Calculated properties

rev-vdW-DF2//r2SCAN+rVV10 predicts that the reaction BH3(g) → BH2* + H* (dissociative adsorption) at the two atoms of one dimer (bare Ge and bare Ge) on otherwise H-saturated Ge(001)(2×1) (surface supercell of 2.56 nm²) (remark: r2SCAN+rVV10 missed its lab check on barriers; other bonds change too) has a reverse barrier of 0.32 eV.
r2SCAN predicts that the Mn_{Si} defect in diamond cubic silicon (total magnetic moment 3 μB for q = 0 and 4 μB for q = -1) (remark: may be a broken-symmetry spin state; such values missed their lab check) has an emission width at 0 K (electron capture at charge 0) of 0.07 eV.
HSE06 gives Li on Zn's site next to W on In's site in InGaZnO4 (P2/m) (with its cations ordered, in its lowest form at each charge) (remark: it may have changed its form; not checked against measurements) a change in formation energy at +2% biaxial strain in the (001) plane (charge +2, Fermi level at the valence band top) of 301 meV.
r2SCAN predicts that an In atom (bonded to 5 O; 3.96 Å from the defect) at an O vacancy holding one H (charge +1; as H on metal; the missing O was bonded to 1 In, 1 Ga and 1 Zn; nearest metals Ga at 1.8 Å, In at 2.3 Å, Zn at 2.6 Å, Ga at 3.3 Å and Zn at 3.5 Å) in In-Ga-Zn oxide (amorphous, 2:1:1 metal atomic ratio) (remark: such values missed their lab check, which had only other elements; a learned potential made the glass) has a quadrupole coupling C_Q of ¹¹⁵In of -348 MHz and a field-gradient asymmetry η of 0.28.
r2SCAN+rVV10 on rescaled rev-vdW-DF2 geometries gives In_Pd in the outermost atomic layer of Pd(100) (remark: the same calculation in rev-vdW-DF2 missed its lab check on pure metals) a substitution energy (In taken from gaseous InH3 minus 3/2 H2, Pd returned to solid Pd) of -4.41 eV and a segregation energy (from the like site 3.9 Å deep, negative if this site is favored) of -0.22 eV.
r2SCAN-D4//PBE0-D3(BJ) predicts that the gas-phase reaction SiF4 + H2S → SiF3(SH) + HF (remark: not checked against measurements; the barrier from the reactants' complex may be much higher) has an activation enthalpy at 298 K (one step, from separated reactants) of 148.0 kJ/mol.
transition-state theory on rev-vdW-DF2//r2SCAN+rVV10 gives the reaction Ru(tmm)(CO)3 → Ru(tmm)(CO)2* + CO* (Ru(tmm)(CO)3 = tricarbonyl(trimethylenemethane)ruthenium) at a full inhibitor layer of isopropanol (bound by iPrOH → C3H7O* + ½ H2; 3.8 per nm²) on clean ruthenium (0001) surface (at a gas pressure of 10 Pa, in a 1.57 nm² simulation cell) (remark: not checked against measurements; from a constrained structure, not a true saddle; the inhibitors move aside, over an unknown barrier; the rate leaves out the wait in a deeper state, so may be far too fast; the top may be a constrained point on the way into the layer; with estimated vibrations) a log10 of the net rate per site in s⁻¹, ignoring competing reactions (150 °C) of -13.6, a log10 of the net rate per site in s⁻¹, ignoring competing reactions (250 °C) of -11.2 and a log10 of the net rate per site in s⁻¹, ignoring competing reactions (350 °C) of -9.5.
r2SCAN-D4//ωB97X-D3(BJ) predicts that the gas-phase bond fission of SiHF2 yielding SiHF + F (remark: not checked against measurements) has a bond dissociation energy at 0 K of 5.50 eV.
r2SCAN-D4//ωB97X-D3(BJ) gives the gas-phase dissociative electron attachment e⁻ + GaF2(NH2) → GaF2⁻ + NH2 (remark: not checked against measurements) a thermochemical threshold energy at 0 K of 0.72 eV.
PBEsol on HSE06 geometries gives the Fe_{i} defect in zinc-blende SiGe (an ordered alloy, charge 0, spin 1, about Td symmetry, nucleus: Ge with 4 Si at 2.40 Å, 4.8 Å from the atom with the most spin, mean of 4 alike) a net spin on the atom (in its Voronoi cell) of 0.001 electrons.
PBEsol on HSE06 geometries gives the Ti_{Si}-H_{i} associate in β-silicon nitride (charge -2, spin 1/2, about Cs symmetry, nucleus: Si with 4 N at 1.67 to 1.82 Å and 1 H at 1.75 Å, 2.84 Å from the atom with the most spin, mean of 2 alike) a net spin on the atom (in its Voronoi cell) of 0.006 electrons.
transition-state theory on r2SCAN+rVV10 predicts that RuO4 adsorbed on a full inhibitor layer of 1-hexyne (bound by BuCCH → C6H9* + ½ H2; 6.1 per nm²) on clean copper (111) surface (supercell area of 1.48 nm²) (remark: not checked against measurements; each molecule is taken to wait as the bound ion; it binds more strongly between the inhibitors; the adsorbed precursor is ionized, so this holds only at about one per cell; with estimated vibrations) has a Arrhenius activation energy of molecular desorption (250 °C) of 0.98 eV, a log10 of the prefactor of molecular desorption in s⁻¹ (250 °C) of 15.4, a log10 of the rate constant of molecular desorption in s⁻¹ (150 °C) of 3.7, a log10 of the rate constant of molecular desorption in s⁻¹ (250 °C) of 6.0 and a log10 of the rate constant of molecular desorption in s⁻¹ (350 °C) of 7.5.
PBEsol (partly with r2SCAN force constants) + T-matrix and Boltzmann transport gives the La_{In} defect in bixbyite indium oxide (In site with C2 symmetry, neutral charge state, defect concentration 1 × 10²⁰ cm⁻³) (remark: the same calculation in r2SCAN missed its lab check) a mean phonon-defect scattering rate (0.5 THz) of 0.022 ns⁻¹, a mean phonon-defect scattering rate (1 THz) of 0.41 ns⁻¹, a mean phonon-defect scattering rate (1.5 THz) of 3.6 ns⁻¹, a mean phonon-defect scattering rate (2 THz) of 37 ns⁻¹, a mean phonon-defect scattering rate (3 THz) of 47 ns⁻¹ and a mean phonon-defect scattering rate (4 THz) of 32 ns⁻¹.
ωB97M-V/C-PCM//B3LYP-D4 gives the aqueous cleavage of the Si-O bond of Si(CH(CH3)2)(OH)2-OSiH3 (a cluster model of a low-k film or a silane's monolayer) by water (helped by H3PO4) (3 further explicit waters, etchant at 1 mol/L, associative path) (remark: this method missed its lab check; in ωB97M-V/SMD it lies below a neighboring minimum, so is no barrier from that side) a Gibbs energy of the second transition state relative to the separated reactants (Si-O breaks and H transfer, 25 °C) of 90.7 kJ/mol.
optB88-vdW//rev-vdW-DF2 predicts that the reaction AlH3* + ScCl3* → AlH3Cl* + ScCl2* on Al/Sc-terminated Al3Sc(111) (remark: this method puts whole depositions too far uphill) has a reaction energy (each species adsorbed separately) of 1.02 eV.
r2SCAN+rVV10 predicts that the reaction PH2C(CH3)3(g) → PHC(CH3)3* + H* (dissociative adsorption; PHC(CH3)3 goes to the In atom and H to the P atom) at two bonded surface atoms (bare In and bare P) on clean (110)-oriented InP surface (simulation cell of area 1.47 nm²) (remark: not checked against measurements) has an adsorption energy before reaction (negative if bound) of -1.17 eV and a reaction energy (from the separated reactants to the product) of -0.89 eV.